| compound | system | method | remark | result |
|---|---|---|---|---|
| CHOH* → COH* + H* step on the (001) face of Al/Cu-terminated η2-CuAl, indexed with b < c < a | - | optB88-vdW//rev-vdW-DF2 | the same calculation in rev-vdW-DF2 missed its lab check | barrier height from the adsorbed reactant to the transition state 1.58 eV |
| β-Si3N4(0001) (6.0 OH/nm², 6.0 NH/nm²) | C atom (in C16H40N4Ta, which has no bond to the surface; bonded to N and 3 C) of reacted Ta(NtBu)(NEt2)3 (turned into C16H40N4Ta (with H from the slab, with no bond to the surface)), at a coverage of 0.67/nm² | PBEsol ΔSCF on r2SCAN+rVV10 geometries | its lab check passed, but had no case like this; the surface is metastable, as it has a lower form; other products may be lower | C 1s binding energy (referenced to the vacuum level of the adsorbate-free surface, calibrated to one measured line) 292.04 eV |
| breakdown of CH2OH already adsorbed on iridium (100) into CH2* and OH* | - | harmonic transition-state theory on r2SCAN+rVV10//rev-vdW-DF2 | the same calculation in rev-vdW-DF2 missed its lab check on barriers | decadic logarithm of the forward rate coefficient in s⁻¹ at 200 °C 7.0; decadic logarithm of the forward rate coefficient in s⁻¹ at 300 °C 8.0; decadic logarithm of the forward rate coefficient in s⁻¹ at 400 °C 8.8; log₁₀(k_−1/s⁻¹), reverse step, per site with θ = 1 for each reacting adsorbate, T = 300 °C 1.3 |
| the reaction CH3CH(CH3)OH* → CH3CH(CH3)O* + H* on Ru(0001) precovered with 1.3 dmbd per nm² | 1.59 nm² cell, dmbd: 2,3-dimethylbutadiene | RPBE//rev-vdW-DF2 | the reactant is unbound in this method, so this means little | barrier height from the adsorbed reactant to the transition state 0.69 eV |
| second transition state in the aqueous oxidation of the Si-Si bond of Si(OH)3-Si(SiH3)2GeH3 (a cluster model of SiGe) by peracetic acid | 3 further explicit waters, etchant at 1 mol/L, multistep oxidation; at this point: H transfer | ωB97M-V/SMD//B3LYP-D4 | - | WBI(Si–Si_leaving) 0.80; IAO net charge q(Si) of the central atom 1.56 e; q_IAO(leaving Si) -0.22 e |
| a Ge vacancy near the interface of SiO2 on Si0.75Ge0.25(110) strained to Si | 4.6 Å into the Si0.75Ge0.25 from interface 2, at a site bonded to 4 Si | HSE06 | one site in one model; the defect moves or rebonds away from this site | M_tot (spin) for charge state +1 1 Bohr magnetons; closest Si–Si distance across the vacancy at charge +1 2.36 angstrom; peak single-atom spin from Hirshfeld population analysis, on Si, in the +1 charge state 0.41 Bohr magnetons |
| monoclinic Ga2O3 | C-Zn pair (C_O–Zn_Ga), charge state +3, O site with 3 Ga neighbours at 1.84–1.94 Å and Ga site with 4 O neighbours at 1.84–1.87 Å | r²SCAN | such values missed their lab check | initial-state O 1s core-level shift ΔEB with respect to the perfect crystal for the atom at 3.5 Å from the defect centre 0.82 eV; initial-state O 1s core-level shift (CLS) in binding energy vs. pristine bulk, mean over 2 atoms 3.9 Å from the defect centre 0.87 eV; initial-state ΔEB(O 1s), defective minus perfect crystal, for a single atom 4.0 Å from the defect centre (lower signed value of 2 site types there) 0.86 eV; O 1s BE shift vs. defect-free bulk in the initial-state approximation (single atom 4.0 Å from the defect centre, higher-valued of 2 environments at this distance) 1.54 eV; initial-state O 1s core-level shift ΔEB with respect to the perfect crystal for the atom at 4.3 Å from the defect centre 1.34 eV |
| reaction SnCl2(g) + SiH2Cl2(g) → Sn(SiHCl2)Cl(g) + HCl(g) | - | transition-state theory with Eckart tunneling on r2SCAN-D4//ωB97X-D3(BJ) | not checked against measurements | log10 of the high-pressure-limit rate constant (cm³ molecule⁻¹ s⁻¹) at 100 °C -30.7; log10 of the high-pressure-limit rate constant (cm³ molecule⁻¹ s⁻¹) at 200 °C -27.2; log10 of the high-pressure-limit rate constant (cm³ molecule⁻¹ s⁻¹) at 300 °C -25.0; log10 of the high-pressure-limit rate constant (cm³ molecule⁻¹ s⁻¹) at 400 °C -23.3 |
| a-InGaZnO (In:Ga:Zn = 1:1:4) | O atom (bonded to 1 In and 2 Zn; 3.01 Å from the defect) at an O vacancy (charge 0; the missing O was bonded to 1 In, 1 Ga and 2 Zn; nearest metals Ga at 1.6 Å, Zn at 1.7 Å, In at 2.1 Å, Zn at 2.6 Å and Ga at 3.3 Å) | r²SCAN | such values missed their lab check; a learned potential made the glass | ¹⁷O QCC (C_Q) 5.57 MHz; EFG tensor asymmetry 0.60 |
| oxygen vacancy near the GeO2/Ge(110) interface | 0.6 Å into a-GeO2 from interface 1, 2 Ge neighbors, EF = E_VBM(Ge), O2 molecule reference | HISS | one site in one model; not checked against measurements | formation energy, charge state +2 4.09 eV; formation energy, charge state +1 3.63 eV; formation energy, charge state 0 2.93 eV |
| reaction AlH(CH3)2* → AlH(CH3)* + CH3* on Al/Ni-terminated NiAl(110) precovered with 2.4 dmap per nm² | 1.64 nm² cell, dmap: 1-dimethylamino-2-propoxide | harmonic transition-state theory on rev-vdW-DF2 | this method missed its lab check on clean surfaces' barriers; the layer has a lower arrangement that the search missed; any barrier to entering the layer is left out | decadic logarithm of the reactive sticking coefficient at 300 °C in the absence of blocking by the layer 0.0 |
| wurtzite AlN(0001) film sandwiched between two Pt(111) electrodes under short-circuit boundary conditions | 8 cation planes thick, fcc Pt strained to fit the film, abrupt single-domain model, with 1/3 N removed for each outermost cation at its top interface, at the top electrode | TASK on r2SCAN+rVV10 geometries | the same calculation in r2SCAN+rVV10 missed its lab check; an electrode reconstructed; includes any change in the interface's bonding | n-type Schottky barrier for P away from the electrode relative to P toward it 1.76 eV |
| third transition state in the aqueous oxidation of the In-P bond of In(OH)2(H2O)-PH2 (a cluster model of InP) by H2O2 with H3O⁺ | 3 further explicit waters, etchant at 1 mol/L, its parts already together, multistep oxidation; at this point: In-O forms and In-P breaks | ωB97M-V/SMD//B3LYP-D4 | - | Wiberg bond order between the central In and the leaving P 0.28; IAO net charge q(In) of the central atom 1.50 e; q_IAO(leaving P) 0.63 e; Wiberg index of the developing In···O bond 0.20 |
| Sigma 3 (111)[1-10] symmetric tilt GB in fcc silver | uniaxially strained along the GB normal at 0 K with no lateral relaxation, 12-site bicrystal, minimum width 2.9 Å, GB spacing 14 Å | GGA-PBEsol | not checked against measurements; too small to tell from the scatter between runs | Δσ_ideal/σ_ideal,bulk with the bulk reference loaded the same way in its primitive cell 1.3 % |
| hydroxylated anatase TiO2(001), with 4.7 terminal OH per nm² | Ti atom (in C3H8O2Ti; bonded to 2 O, and to 2 O of the surface) of the adsorbed product of the step (O)2Ti(OiPr)2* + H2O → (O)2Ti(OH)(OiPr)* + iPrOH (earlier: Ti(OiPr)4 binds at O-H and loses OiPr as iPrOH, then the grafted group loses OiPr as iPrOH to another O-H), coverage 0.78 per nm² | r2SCAN on r2SCAN+rVV10 geometries | the real surface's full reconstruction is left out; the product may have lower forms | Bader atomic charge q(Ti) in the electronic ground state 2.25 e; Ti Bader charge (core-hole state, incl. hole charge) 2.06 e; ΔN_Bader of the adsorbate (core-hole state minus ground state, overestimates charge transfer) 0.61 |
| reactant complex of the gas-phase abstraction Pt(acac)2 + CH3 → Pt(CH3C(O)CHC(CH2)O)(acac) + CH4 | doublet; acac: acetylacetonate | PBE0-D3(BJ)//ωB97X-D3(BJ) | not checked against measurements | ΔH_298 with respect to the isolated reactants -5.6 kJ mol⁻¹ |